Computed values

HfSb2Sc (space group R-3m, #166) by r2SCAN meta-GGA → interband part of Im ε(ω) at a photon energy of 0.5 eV 19, interband part of Im ε(ω) at a photon energy of 0.75 eV 12, interband part of Im ε(ω) at a photon energy of 1 eV 10, interband part of Im ε(ω) at a photon energy of 1.25 eV 10, interband part of Im ε(ω) at a photon energy of 1.5 eV 12, interband part of Im ε(ω) at a photon energy of 2 eV 13
K3Au2 (space group Immm) by r2SCAN meta-GGA → interband part of Im ε(ω) at a photon energy of 0.5 eV 6.7, interband part of Im ε(ω) at a photon energy of 0.75 eV 8.2, interband part of Im ε(ω) at a photon energy of 1 eV 6.9, interband part of Im ε(ω) at a photon energy of 1.25 eV 5.1, interband part of Im ε(ω) at a photon energy of 1.5 eV 4.0, interband part of Im ε(ω) at a photon energy of 2 eV 4.8
ScZn2Zr6 (space group C2/m, #12) by r2SCAN meta-GGA → interband part of Im ε(ω) at a photon energy of 3 eV 16, interband part of Im ε(ω) at a photon energy of 5 eV 7.1
CoPt3 (space group R-3m, #166) by r2SCAN meta-GGA → interband part of Im ε(ω) at a photon energy of 0.5 eV 106, interband part of Im ε(ω) at a photon energy of 0.75 eV 62, interband part of Im ε(ω) at a photon energy of 1 eV 49, interband part of Im ε(ω) at a photon energy of 1.25 eV 36, interband part of Im ε(ω) at a photon energy of 1.5 eV 34, interband part of Im ε(ω) at a photon energy of 2 eV 20
CoRhSiTi (space group F-43m, #216) by r2SCAN meta-GGA → interband part of Im ε(ω) at a photon energy of 3 eV 21, interband part of Im ε(ω) at a photon energy of 5 eV 14
CuRuSc2 (space group P4/mmm, #123) by r2SCAN meta-GGA → interband part of Im ε(ω) at a photon energy of 0.5 eV 39, interband part of Im ε(ω) at a photon energy of 0.75 eV 27, interband part of Im ε(ω) at a photon energy of 1 eV 15, interband part of Im ε(ω) at a photon energy of 1.25 eV 17, interband part of Im ε(ω) at a photon energy of 1.5 eV 18, interband part of Im ε(ω) at a photon energy of 2 eV 16
ZrNbGeC (space group P-3m1) by r2SCAN meta-GGA → interband part of Im ε(ω) at a photon energy of 0.5 eV 56, interband part of Im ε(ω) at a photon energy of 0.75 eV 43, interband part of Im ε(ω) at a photon energy of 1 eV 37, interband part of Im ε(ω) at a photon energy of 1.25 eV 22, interband part of Im ε(ω) at a photon energy of 1.5 eV 21, interband part of Im ε(ω) at a photon energy of 2 eV 20
BaGeInMg2 (space group I4mm, #107) by r2SCAN meta-GGA → interband part of Im ε(ω) at a photon energy of 0.5 eV 10, interband part of Im ε(ω) at a photon energy of 0.75 eV 8.4, interband part of Im ε(ω) at a photon energy of 1 eV 18, interband part of Im ε(ω) at a photon energy of 1.25 eV 22, interband part of Im ε(ω) at a photon energy of 1.5 eV 22, interband part of Im ε(ω) at a photon energy of 2 eV 19
La3N2Sn (space group Pmmn, #59) by r2SCAN+rVV10 → interband part of Im ε(ω) at a photon energy of 3 eV 10, interband part of Im ε(ω) at a photon energy of 5 eV 8.0
L12 Co3Ta (space group Pm-3m, #221) by r2SCAN meta-GGA → interband part of Im ε(ω) at a photon energy of 3 eV 32, interband part of Im ε(ω) at a photon energy of 5 eV 8.5
SrPd5As2 (space group Immm) by r2SCAN meta-GGA → interband part of Im ε(ω) at a photon energy of 0.5 eV 86, interband part of Im ε(ω) at a photon energy of 0.75 eV 37, interband part of Im ε(ω) at a photon energy of 1 eV 22, interband part of Im ε(ω) at a photon energy of 1.25 eV 16, interband part of Im ε(ω) at a photon energy of 1.5 eV 14, interband part of Im ε(ω) at a photon energy of 2 eV 14
Mn3Ru (space group Cmcm, #63) by r2SCAN meta-GGA → interband part of Im ε(ω) at a photon energy of 0.5 eV 78, interband part of Im ε(ω) at a photon energy of 0.75 eV 47, interband part of Im ε(ω) at a photon energy of 1 eV 34, interband part of Im ε(ω) at a photon energy of 1.25 eV 29, interband part of Im ε(ω) at a photon energy of 1.5 eV 27, interband part of Im ε(ω) at a photon energy of 2 eV 24
TiCu9 (space group C2/m) by r2SCAN meta-GGA → interband part of Im ε(ω) at a photon energy of 0.5 eV 62, interband part of Im ε(ω) at a photon energy of 0.75 eV 62, interband part of Im ε(ω) at a photon energy of 1 eV 44, interband part of Im ε(ω) at a photon energy of 1.25 eV 36, interband part of Im ε(ω) at a photon energy of 1.5 eV 33, interband part of Im ε(ω) at a photon energy of 2 eV 30
CaLaMgSn (space group F-43m, #216) by r2SCAN meta-GGA → interband part of Im ε(ω) at a photon energy of 0.5 eV 13, interband part of Im ε(ω) at a photon energy of 0.75 eV 17, interband part of Im ε(ω) at a photon energy of 1 eV 17, interband part of Im ε(ω) at a photon energy of 1.25 eV 24, interband part of Im ε(ω) at a photon energy of 1.5 eV 25, interband part of Im ε(ω) at a photon energy of 2 eV 18
Au3GaGe4Sr2 (space group P-4m2, #115) by r2SCAN meta-GGA → interband part of Im ε(ω) at a photon energy of 0.5 eV 96, interband part of Im ε(ω) at a photon energy of 0.75 eV 38, interband part of Im ε(ω) at a photon energy of 1 eV 25, interband part of Im ε(ω) at a photon energy of 1.25 eV 17, interband part of Im ε(ω) at a photon energy of 1.5 eV 18, interband part of Im ε(ω) at a photon energy of 2 eV 15
Au2NiSn2 (space group I4_1/amd, #141) by r2SCAN meta-GGA → interband part of Im ε(ω) at a photon energy of 3 eV 13, interband part of Im ε(ω) at a photon energy of 5 eV 5.8